Relaxed structures from a DFT study of Cu on Ga's site at the threading edge (a-type) dislocation in GaN (P63mc)

They can include metastable forms and reference structures, such as a clean host or a free molecule. Learned potentials proposed many of the starting structures, and made any amorphous part.

The defect in the perfect supercell (CuGa335N336, charge +2, net moment 2.2 μB), relaxed in r2SCAN:
672
Lattice="17.5099 -19.2996 0 20.6935 19.2996 0 0 0 10.3674" pbc="T T T"
Ga 15.901 -14.702 0.008
Ga 19.12 -14.702 0.008
Ga 17.51 -11.944 -0.001
Ga 1.584 -0.935 0.007
Ga 4.777 -0.92 -0.001
Ga 33.428 -0.92 -0.001
Ga 36.62 -0.935 0.008
Ga 3.193 1.853 0.008
Ga 35.011 1.853 0.008
N 11.144 -11.947 1.949
N 14.327 -11.947 1.95
N 20.694 -11.946 1.95
N 23.877 -11.946 1.949
N 9.552 -9.19 1.948
N 12.735 -9.19 1.948
N 15.919 -9.189 1.949
N 19.102 -9.189 1.949
N 22.285 -9.189 1.948
N 25.469 -9.189 1.948
N 7.959 -6.432 1.948
N 11.143 -6.432 1.948
N 14.327 -6.432 1.948
N 17.51 -6.432 1.948
N 20.694 -6.432 1.948
N 23.878 -6.432 1.948
N 27.062 -6.432 1.948
N 30.246 -6.433 1.948
N 6.367 -3.675 1.949
N 9.55 -3.675 1.948
N 12.734 -3.675 1.948
N 15.918 -3.675 1.948
N 19.102 -3.675 1.948
N 22.286 -3.675 1.948
N 25.471 -3.675 1.948
N 28.655 -3.676 1.948
N 31.838 -3.676 1.949
N 7.958 -0.918 1.949
N 11.142 -0.918 1.948
N 14.326 -0.918 1.948
N 17.51 -0.918 1.948
N 20.695 -0.918 1.948
N 23.879 -0.919 1.948
N 27.063 -0.919 1.948
N 30.247 -0.918 1.949
N 9.549 1.839 1.949
N 12.733 1.839 1.948
N 15.918 1.838 1.948
N 19.102 1.838 1.948
N 22.287 1.838 1.947
N 25.471 1.838 1.948
N 28.655 1.838 1.948
N 31.838 1.839 1.95
N 7.958 4.596 1.949
N 11.142 4.596 1.948
N 14.326 4.595 1.948
N 17.51 4.595 1.948
N 20.695 4.595 1.947
N 23.879 4.595 1.947
N 27.063 4.595 1.948
N 30.246 4.596 1.949
N 9.551 7.353 1.948
N 12.734 7.353 1.948
N 15.918 7.352 1.948
N 19.102 7.351 1.948
N 22.286 7.352 1.948
N 25.47 7.352 1.948
N 28.654 7.353 1.948
N 11.143 10.11 1.948
N 14.327 10.11 1.948
N 17.511 10.109 1.948
N 20.694 10.108 1.948
N 23.878 10.109 1.948
N 27.061 10.11 1.948
N 15.92 12.867 1.948
N 19.103 12.866 1.949
N 22.286 12.866 1.949
N 25.469 12.867 1.948
N 17.512 15.623 1.95
N 23.877 15.624 1.95
N 17.51 -17.461 1.953
N 15.915 -14.702 1.952
N 19.105 -14.701 1.952
N 22.285 -14.703 1.951
N 17.511 -11.947 1.951
N 1.592 -0.923 1.952
N 4.774 -0.918 1.951
N 33.431 -0.918 1.951
N 36.613 -0.923 1.952
N 3.187 1.841 1.952
N 6.366 1.84 1.95
N 35.018 1.841 1.952
N 33.429 4.596 1.951
N 20.694 15.623 1.951
Ga 14.321 -15.619 2.595
Ga 17.51 -15.602 2.581
Ga 20.7 -15.619 2.595
Ga 12.733 -12.862 2.59
Ga 15.917 -12.856 2.592
Ga 19.104 -12.856 2.592
Ga 22.288 -12.862 2.59
Ga 11.142 -10.107 2.588
Ga 14.326 -10.104 2.589
Ga 17.511 -10.103 2.589
Ga 20.695 -10.104 2.589
Ga 23.879 -10.106 2.588
Ga 27.062 -10.107 2.587
Ga 9.551 -7.351 2.587
Ga 25.47 -7.35 2.587
Ga 28.654 -7.351 2.587
Ga 12.735 -7.35 2.587
Ga 15.918 -7.348 2.587
Ga 19.102 -7.348 2.587
Ga 22.286 -7.349 2.587
Ga 4.778 -4.597 2.588
Ga 7.96 -4.595 2.588
Ga 11.143 -4.594 2.587
Ga 14.326 -4.593 2.587
Ga 17.51 -4.592 2.587
Ga 20.694 -4.593 2.587
Ga 23.878 -4.593 2.587
Ga 27.062 -4.594 2.587
Ga 30.245 -4.596 2.587
Ga 3.19 -1.844 2.592
Ga 6.37 -1.84 2.589
Ga 9.552 -1.838 2.588
Ga 12.734 -1.837 2.587
Ga 15.918 -1.836 2.587
Ga 19.102 -1.836 2.587
Ga 22.286 -1.836 2.587
Ga 25.47 -1.837 2.587
Ga 28.653 -1.838 2.587
Ga 31.834 -1.84 2.589
Ga 35.014 -1.844 2.592
Ga 1.61 0.909 2.581
Ga 4.784 0.917 2.592
Ga 7.962 0.919 2.589
Ga 11.143 0.92 2.587
Ga 14.326 0.92 2.587
Ga 17.51 0.92 2.587
Ga 20.694 0.92 2.586
Ga 23.879 0.92 2.586
Ga 27.062 0.919 2.587
Ga 30.243 0.919 2.588
Ga 33.421 0.916 2.592
Ga 36.594 0.909 2.581
Ga 6.371 3.678 2.59
Ga 9.552 3.678 2.588
Ga 12.735 3.677 2.587
Ga 15.918 3.677 2.587
Ga 19.102 3.677 2.586
Ga 22.287 3.677 2.586
Ga 25.47 3.677 2.587
Ga 28.652 3.677 2.587
Ga 31.834 3.678 2.59
Ga 7.961 6.436 2.588
Ga 11.143 6.435 2.587
Ga 14.327 6.434 2.587
Ga 17.51 6.433 2.587
Ga 20.694 6.433 2.586
Ga 23.878 6.433 2.586
Ga 27.061 6.434 2.587
Ga 30.244 6.435 2.588
Ga 12.735 9.191 2.587
Ga 15.919 9.19 2.587
Ga 19.102 9.189 2.587
Ga 22.286 9.189 2.587
Ga 25.47 9.19 2.587
Ga 28.653 9.191 2.587
Ga 14.327 11.947 2.587
Ga 17.51 11.945 2.587
Ga 20.694 11.945 2.588
Ga 23.878 11.945 2.587
Ga 27.062 11.947 2.587
Ga 15.917 14.702 2.588
Ga 19.102 14.7 2.59
Ga 22.287 14.7 2.59
Ga 20.694 17.454 2.595
N 14.327 -15.623 4.545
N 17.51 -15.624 4.534
N 20.694 -15.623 4.545
N 12.736 -12.866 4.542
N 15.919 -12.866 4.544
N 19.102 -12.866 4.544
N 22.285 -12.865 4.542
N 11.144 -10.109 4.54
N 14.327 -10.109 4.541
N 17.511 -10.109 4.542
N 20.693 -10.109 4.541
N 23.877 -10.108 4.541
N 27.061 -10.109 4.54
N 9.551 -7.351 4.54
N 12.735 -7.351 4.54
N 15.919 -7.351 4.54
N 19.102 -7.351 4.54
N 22.286 -7.351 4.54
N 25.47 -7.351 4.54
N 28.654 -7.352 4.54
N 4.775 -4.595 4.541
N 7.959 -4.594 4.54
N 11.142 -4.594 4.54
N 14.326 -4.594 4.54
N 17.51 -4.594 4.54
N 20.694 -4.594 4.54
N 23.878 -4.594 4.54
N 27.062 -4.595 4.54
N 30.246 -4.595 4.54
N 3.183 -1.837 4.544
N 6.366 -1.837 4.542
N 9.55 -1.837 4.541
N 12.734 -1.837 4.54
N 15.918 -1.837 4.54
N 19.102 -1.837 4.54
N 22.287 -1.837 4.539
N 25.471 -1.838 4.54
N 28.655 -1.838 4.54
N 31.839 -1.838 4.541
N 35.022 -1.838 4.544
N 1.591 0.92 4.534
N 4.774 0.92 4.544
N 7.957 0.92 4.542
N 11.141 0.92 4.54
N 14.326 0.92 4.54
N 17.51 0.92 4.54
N 20.695 0.92 4.539
N 23.879 0.919 4.539
N 27.063 0.919 4.54
N 30.247 0.919 4.541
N 33.431 0.919 4.544
N 36.614 0.92 4.534
N 6.367 3.677 4.542
N 9.55 3.677 4.541
N 12.734 3.676 4.54
N 15.918 3.676 4.54
N 19.102 3.676 4.539
N 22.287 3.676 4.539
N 25.471 3.676 4.539
N 28.655 3.676 4.54
N 31.838 3.676 4.542
N 7.959 6.434 4.541
N 11.142 6.434 4.54
N 14.326 6.433 4.54
N 17.51 6.433 4.54
N 20.695 6.433 4.539
N 23.879 6.433 4.539
N 27.062 6.433 4.54
N 30.246 6.434 4.541
N 12.735 9.191 4.54
N 15.919 9.19 4.54
N 19.102 9.189 4.54
N 22.286 9.19 4.54
N 25.47 9.19 4.54
N 28.654 9.191 4.54
N 14.328 11.947 4.54
N 17.511 11.947 4.54
N 20.694 11.946 4.541
N 23.878 11.947 4.54
N 27.061 11.948 4.54
N 15.92 14.705 4.541
N 19.103 14.704 4.542
N 22.286 14.704 4.542
N 20.694 17.461 4.545
Ga 17.51 -17.461 5.168
Ga 15.915 -14.701 5.178
Ga 19.105 -14.701 5.178
Ga 22.291 -14.7 5.181
Ga 11.142 -11.945 5.18
Ga 14.325 -11.944 5.181
Ga 17.511 -11.942 5.181
Ga 20.696 -11.943 5.181
Ga 23.879 -11.945 5.18
Ga 9.551 -9.189 5.179
Ga 12.734 -9.188 5.179
Ga 15.918 -9.187 5.18
Ga 19.103 -9.187 5.18
Ga 22.286 -9.188 5.179
Ga 25.47 -9.189 5.179
Ga 7.96 -6.433 5.179
Ga 11.143 -6.432 5.179
Ga 14.327 -6.431 5.179
Ga 17.51 -6.431 5.179
Ga 20.694 -6.431 5.179
Ga 23.878 -6.432 5.179
Ga 27.061 -6.433 5.179
Ga 30.245 -6.434 5.179
Ga 6.369 -3.677 5.18
Ga 9.552 -3.676 5.179
Ga 12.735 -3.675 5.179
Ga 15.918 -3.675 5.179
Ga 19.102 -3.675 5.178
Ga 22.286 -3.675 5.178
Ga 25.47 -3.676 5.178
Ga 28.653 -3.677 5.179
Ga 31.836 -3.678 5.18
Ga 1.593 -0.924 5.178
Ga 4.778 -0.921 5.181
Ga 7.96 -0.919 5.18
Ga 11.143 -0.919 5.179
Ga 14.326 -0.919 5.179
Ga 17.51 -0.919 5.178
Ga 20.694 -0.919 5.178
Ga 23.878 -0.919 5.178
Ga 27.062 -0.919 5.179
Ga 30.244 -0.92 5.18
Ga 33.426 -0.921 5.181
Ga 36.612 -0.924 5.178
Ga 3.188 1.84 5.178
Ga 6.37 1.84 5.181
Ga 9.552 1.839 5.18
Ga 12.734 1.838 5.179
Ga 15.918 1.838 5.178
Ga 19.102 1.837 5.178
Ga 22.287 1.837 5.178
Ga 25.47 1.838 5.178
Ga 28.653 1.838 5.179
Ga 31.834 1.839 5.181
Ga 35.017 1.84 5.178
Ga 7.961 4.597 5.18
Ga 11.143 4.596 5.179
Ga 14.326 4.595 5.179
Ga 17.51 4.594 5.178
Ga 20.695 4.594 5.178
Ga 23.878 4.594 5.178
Ga 27.061 4.595 5.179
Ga 30.243 4.597 5.179
Ga 33.424 4.599 5.181
Ga 9.552 7.353 5.179
Ga 12.735 7.352 5.179
Ga 15.918 7.351 5.178
Ga 19.102 7.35 5.178
Ga 22.286 7.35 5.178
Ga 25.47 7.351 5.178
Ga 28.653 7.353 5.179
Ga 11.143 10.109 5.179
Ga 14.327 10.108 5.179
Ga 17.511 10.107 5.179
Ga 20.694 10.106 5.179
Ga 23.878 10.107 5.179
Ga 27.062 10.109 5.179
Ga 15.919 12.864 5.179
Ga 19.102 12.862 5.18
Ga 22.286 12.862 5.18
Ga 25.47 12.864 5.179
Ga 17.51 15.619 5.181
Ga 20.694 15.616 5.181
Ga 23.878 15.62 5.181
N 17.511 -17.461 7.124
N 15.921 -14.707 7.135
N 19.1 -14.707 7.136
N 22.285 -14.704 7.135
N 11.144 -11.947 7.133
N 14.328 -11.948 7.135
N 17.51 -11.947 7.135
N 20.693 -11.948 7.135
N 23.877 -11.947 7.133
N 9.552 -9.19 7.132
N 12.736 -9.19 7.133
N 15.919 -9.19 7.133
N 19.102 -9.189 7.133
N 22.285 -9.19 7.133
N 25.469 -9.189 7.132
N 7.959 -6.432 7.132
N 11.143 -6.432 7.132
N 14.327 -6.432 7.132
N 17.51 -6.432 7.132
N 20.694 -6.432 7.132
N 23.878 -6.432 7.132
N 27.062 -6.433 7.132
N 30.246 -6.433 7.132
N 6.366 -3.675 7.133
N 9.55 -3.675 7.132
N 12.734 -3.675 7.132
N 15.918 -3.675 7.132
N 19.102 -3.675 7.132
N 22.286 -3.675 7.131
N 25.47 -3.676 7.131
N 28.655 -3.676 7.132
N 31.838 -3.675 7.133
N 1.59 -0.915 7.135
N 4.774 -0.918 7.135
N 7.957 -0.918 7.133
N 11.141 -0.918 7.132
N 14.326 -0.918 7.132
N 17.51 -0.918 7.131
N 20.695 -0.918 7.131
N 23.879 -0.919 7.131
N 27.063 -0.919 7.132
N 30.247 -0.918 7.133
N 33.431 -0.918 7.134
N 36.615 -0.915 7.135
N 3.18 1.839 7.136
N 6.364 1.839 7.135
N 9.549 1.839 7.133
N 12.733 1.839 7.132
N 15.918 1.838 7.132
N 19.102 1.838 7.131
N 22.287 1.838 7.131
N 25.472 1.838 7.131
N 28.656 1.838 7.132
N 31.841 1.839 7.134
N 35.025 1.839 7.135
N 7.958 4.596 7.133
N 11.142 4.596 7.132
N 14.326 4.595 7.132
N 17.51 4.595 7.131
N 20.695 4.595 7.131
N 23.879 4.595 7.131
N 27.063 4.595 7.132
N 30.247 4.596 7.133
N 33.43 4.596 7.134
N 9.551 7.353 7.132
N 12.734 7.353 7.132
N 15.918 7.352 7.131
N 19.102 7.352 7.131
N 22.286 7.352 7.131
N 25.47 7.352 7.131
N 28.654 7.353 7.132
N 11.143 10.11 7.132
N 14.327 10.11 7.132
N 17.511 10.109 7.132
N 20.694 10.109 7.132
N 23.878 10.109 7.132
N 27.061 10.11 7.132
N 15.92 12.867 7.132
N 19.103 12.866 7.133
N 22.286 12.867 7.133
N 25.469 12.868 7.133
N 17.512 15.626 7.134
N 20.694 15.624 7.134
N 23.876 15.626 7.135
Ga 14.323 -15.62 7.77
Ga 17.511 -15.627 7.759
Ga 20.698 -15.62 7.77
Ga 12.733 -12.863 7.772
Ga 15.919 -12.862 7.77
Ga 19.102 -12.862 7.77
Ga 22.288 -12.862 7.772
Ga 11.143 -10.107 7.771
Ga 14.327 -10.106 7.771
Ga 17.51 -10.105 7.771
Ga 20.694 -10.106 7.771
Ga 23.878 -10.106 7.771
Ga 27.062 -10.108 7.771
Ga 9.551 -7.351 7.771
Ga 12.735 -7.35 7.771
Ga 25.47 -7.35 7.771
Ga 28.653 -7.351 7.77
Ga 15.918 -7.349 7.771
Ga 19.102 -7.349 7.771
Ga 22.286 -7.35 7.771
Ga 4.777 -4.596 7.771
Ga 7.96 -4.595 7.771
Ga 11.143 -4.594 7.771
Ga 14.326 -4.593 7.771
Ga 17.51 -4.593 7.771
Ga 20.694 -4.593 7.77
Ga 23.878 -4.593 7.77
Ga 27.062 -4.594 7.77
Ga 30.245 -4.595 7.771
Ga 3.186 -1.839 7.77
Ga 6.369 -1.839 7.771
Ga 9.551 -1.838 7.771
Ga 12.734 -1.837 7.771
Ga 15.918 -1.836 7.77
Ga 19.102 -1.836 7.77
Ga 22.287 -1.836 7.77
Ga 25.47 -1.837 7.77
Ga 28.653 -1.838 7.771
Ga 31.836 -1.839 7.771
Ga 35.018 -1.839 7.77
Ga 1.588 0.922 7.759
Ga 4.777 0.918 7.771
Ga 7.96 0.919 7.771
Ga 11.143 0.92 7.771
Ga 14.326 0.92 7.771
Ga 17.51 0.92 7.77
Ga 20.695 0.92 7.77
Ga 23.879 0.92 7.77
Ga 27.062 0.919 7.77
Ga 30.245 0.919 7.771
Ga 33.427 0.918 7.77
Ga 36.617 0.922 7.759
Ga 6.37 3.678 7.772
Ga 9.552 3.678 7.771
Ga 12.735 3.677 7.771
Ga 15.918 3.677 7.77
Ga 19.102 3.677 7.77
Ga 22.287 3.677 7.77
Ga 25.47 3.677 7.77
Ga 28.653 3.677 7.771
Ga 31.834 3.678 7.772
Ga 7.961 6.436 7.771
Ga 11.143 6.435 7.771
Ga 14.327 6.434 7.77
Ga 17.51 6.433 7.77
Ga 20.694 6.433 7.77
Ga 23.878 6.433 7.77
Ga 27.061 6.434 7.77
Ga 30.244 6.435 7.771
Ga 12.735 9.191 7.77
Ga 15.919 9.19 7.77
Ga 19.102 9.189 7.77
Ga 22.286 9.189 7.77
Ga 25.47 9.19 7.77
Ga 28.653 9.191 7.771
Ga 14.327 11.947 7.77
Ga 17.51 11.945 7.771
Ga 20.694 11.945 7.771
Ga 23.878 11.946 7.771
Ga 27.061 11.948 7.771
Ga 15.918 14.703 7.771
Ga 19.102 14.701 7.772
Ga 22.287 14.701 7.772
Ga 20.694 17.456 7.77
N 14.326 -15.622 9.725
N 17.511 -15.613 9.726
N 20.695 -15.622 9.725
N 12.736 -12.866 9.725
N 15.922 -12.872 9.725
N 19.099 -12.872 9.726
N 22.285 -12.866 9.726
N 11.144 -10.109 9.724
N 14.329 -10.111 9.725
N 17.51 -10.112 9.725
N 20.692 -10.111 9.725
N 23.877 -10.108 9.724
N 27.061 -10.109 9.724
N 9.551 -7.351 9.724
N 12.736 -7.352 9.724
N 15.919 -7.352 9.724
N 19.102 -7.352 9.724
N 22.285 -7.352 9.724
N 25.47 -7.351 9.723
N 28.654 -7.351 9.723
N 4.774 -4.592 9.725
N 7.958 -4.594 9.724
N 11.142 -4.594 9.724
N 14.326 -4.594 9.724
N 17.51 -4.594 9.723
N 20.694 -4.594 9.723
N 23.878 -4.595 9.723
N 27.063 -4.594 9.723
N 30.247 -4.594 9.724
N 3.179 -1.832 9.726
N 6.364 -1.836 9.725
N 9.549 -1.837 9.724
N 12.733 -1.837 9.724
N 15.918 -1.837 9.723
N 19.102 -1.837 9.723
N 22.287 -1.837 9.723
N 25.471 -1.838 9.723
N 28.656 -1.838 9.724
N 31.841 -1.836 9.725
N 35.025 -1.832 9.725
N 1.6 0.915 9.725
N 4.768 0.92 9.726
N 7.954 0.919 9.725
N 11.14 0.92 9.724
N 14.325 0.92 9.723
N 17.51 0.92 9.723
N 20.695 0.92 9.723
N 23.88 0.919 9.723
N 27.065 0.919 9.723
N 30.25 0.919 9.724
N 33.437 0.92 9.725
N 36.605 0.914 9.726
N 6.366 3.677 9.726
N 9.55 3.676 9.724
N 12.734 3.676 9.724
N 15.918 3.676 9.723
N 19.102 3.676 9.723
N 22.287 3.676 9.723
N 25.471 3.676 9.723
N 28.655 3.676 9.724
N 31.838 3.676 9.725
N 7.958 6.434 9.725
N 11.142 6.434 9.724
N 14.326 6.433 9.723
N 17.51 6.433 9.723
N 20.695 6.433 9.723
N 23.879 6.433 9.723
N 27.063 6.433 9.723
N 30.246 6.434 9.724
N 12.735 9.191 9.723
N 15.919 9.19 9.723
N 19.102 9.19 9.723
N 22.286 9.19 9.723
N 25.47 9.19 9.723
N 28.654 9.191 9.724
N 14.328 11.948 9.724
N 17.511 11.947 9.724
N 20.694 11.947 9.724
N 23.878 11.947 9.724
N 27.061 11.949 9.724
N 15.921 14.707 9.724
N 19.103 14.704 9.725
N 22.286 14.704 9.725
N 20.694 17.459 9.725
Cu 17.51 -17.46 10.36
Ga 22.294 -14.698 10.366
Ga 11.141 -11.944 10.364
Ga 14.323 -11.945 10.366
Ga 20.698 -11.944 10.366
Ga 23.88 -11.944 10.364
Ga 9.551 -9.189 10.363
Ga 12.735 -9.189 10.363
Ga 15.919 -9.188 10.364
Ga 19.102 -9.188 10.364
Ga 22.286 -9.189 10.363
Ga 25.47 -9.189 10.363
Ga 7.96 -6.433 10.363
Ga 11.143 -6.433 10.363
Ga 14.327 -6.432 10.363
Ga 17.51 -6.431 10.363
Ga 20.694 -6.432 10.363
Ga 23.878 -6.432 10.362
Ga 27.062 -6.433 10.362
Ga 30.245 -6.434 10.363
Ga 6.368 -3.677 10.364
Ga 9.552 -3.676 10.363
Ga 12.735 -3.676 10.362
Ga 15.918 -3.675 10.362
Ga 19.102 -3.675 10.362
Ga 22.286 -3.676 10.362
Ga 25.47 -3.676 10.362
Ga 28.654 -3.677 10.363
Ga 31.837 -3.677 10.364
Ga 7.96 -0.919 10.364
Ga 11.143 -0.919 10.363
Ga 14.326 -0.919 10.362
Ga 17.51 -0.919 10.362
Ga 20.695 -0.919 10.362
Ga 23.879 -0.919 10.362
Ga 27.062 -0.92 10.362
Ga 30.245 -0.92 10.364
Ga 6.37 1.842 10.366
Ga 9.551 1.839 10.363
Ga 12.734 1.838 10.363
Ga 15.918 1.838 10.362
Ga 19.102 1.837 10.362
Ga 22.287 1.837 10.362
Ga 25.471 1.838 10.362
Ga 28.654 1.838 10.363
Ga 31.834 1.841 10.365
Ga 7.962 4.598 10.364
Ga 11.143 4.596 10.363
Ga 14.326 4.595 10.362
Ga 17.51 4.594 10.362
Ga 20.695 4.594 10.362
Ga 23.879 4.594 10.362
Ga 27.061 4.595 10.362
Ga 30.242 4.597 10.364
Ga 33.42 4.601 10.366
Ga 9.552 7.354 10.363
Ga 12.735 7.352 10.362
Ga 15.918 7.351 10.362
Ga 19.102 7.35 10.362
Ga 22.287 7.35 10.362
Ga 25.47 7.351 10.362
Ga 28.653 7.353 10.363
Ga 11.143 10.11 10.362
Ga 14.327 10.108 10.362
Ga 17.51 10.107 10.362
Ga 20.694 10.106 10.363
Ga 23.878 10.107 10.362
Ga 27.061 10.109 10.362
Ga 15.919 12.864 10.363
Ga 19.102 12.861 10.364
Ga 22.286 12.861 10.364
Ga 25.469 12.865 10.363
Ga 17.512 15.618 10.366
Ga 20.694 15.612 10.366
Ga 23.876 15.618 10.366
